First-principles data

| compound | space group | case | theory | result |
|---|---|---|---|---|
| ZnCuHf4 | No. 123 | - | MACE-MPA-0 (machine-learned potential) | lowest optical-branch frequency at the BZ center (negative for an imaginary mode) 60.49 cm⁻¹ |
| Cu4Te2S | No. 11 | neutral interstitial nitrogen (N_i), 28-atom cell, μi = μi(pure element) | PET-OMat-S (machine-learned potential) | ΔEf 1.73 eV |
| (010)-oriented Cu2NiRh surface | No. 12 | film thickness 5.1 Å | BLYP | vacuum work function 4.12 eV |
| NiPdCo2 | No. 119 | neutral palladium vacancy (V_Pd), 32 atoms/cell | r2SCAN meta-GGA | density of states within about 0.4 eV of the Fermi energy 0.862 states/eV per atom; spin polarization ratio near the Fermi energy -69.60 %; total spin moment ms of the cell 39.5 Bohr magnetons; maximum site-projected spin moment 2.123 Bohr magnetons |
| (11-20)-oriented ordered SnS0.2Te0.8 surface | No. 166 | film thickness 4.4 Å | DFT (PBEsol) | mean nearest-neighbor separation 2.832 Å; film thickness t from the outermost nuclear positions 2.286 Å; minimum interatomic distance 2.618 Å |
| (110)-oriented AlGa2Ni3 surface | No. 123 | film thickness 8.1 Å | v2-sregTM | vacuum work function 4.79 eV |
| PdRbCsSe2 | No. 44 | neutral interstitial oxygen (O_i), 35 atoms/cell | HSE06 hybrid DFT | calculated width of the largest electronic gap close to EF 1.872 eV; calculated HOMO-LUMO gap 1.872 eV |
| (110)-oriented AgAuMg2 surface | No. 225 | film thickness 9.2 Å | HSEsol | density of states within about 0.2 eV of the Fermi energy 0.308 states/eV per atom |